Calculated properties

1. amorphous mixed oxide of indium, gallium and zinc in the atomic proportions 2:2:1, H atom (of a hydroxyl; nearest O at 1.010 and 1.49 Å; its O has Ga at 1.82 Å (which has 4 O), In at 2.13 Å (6 O)) at interstitial H (charge +1; as a hydroxyl; nearest metals Ga at 2.3 Å, Ga at 2.3 Å, Zn at 2.4 Å, Zn at 2.5 Å and In at 2.6 Å): LAK on r²SCAN geometries (remark: such values missed their lab check, which had only other elements; a learned potential made the glass; includes a lasting rearrangement of the glass) ²H quadrupole coupling constant C_Q 0.153 MHz, η (EFG) 0.17
2. amorphous SiO2 with 4.1 OH per nm², diethyl disulfide adsorbed, 1.45 nm² cell, gas at 10 Pa: transition-state theory on optB88-vdW//r²SCAN+rVV10 (remark: not checked against measurements; one patch of a glass that a learned potential made; the slab has a lower form) log10 of the fractional coverage of physisorbed or chemisorbed intact molecules in equilibrium with the gas at 250 °C, not counting reactions -1.4
3. wurtzite Al0.67Sc0.33N (0001) film sandwiched between short-circuited SrO-terminated SrMoO3(001) electrodes, 8 cation planes thick, ordered alloy with zigzag chains of the rarer cation, cubic perovskite SrMoO3 strained to fit the film, abrupt single-domain model: r²SCAN+rVV10 (remark: not checked against measurements) average out-of-plane polar cation–anion displacement in the bulk 0.50 angstrom
4. wurtzite-type GaN with gadolinium substituted on 8.33% of the cation sites, (0001) film, +3% epitaxial strain, one Ga44Gd4N48 SQS supercell: PBEsol (remark: not checked against measurements) lattice parameter a 3.336 angstrom, unit-cell dimension along the c axis 5.128 angstrom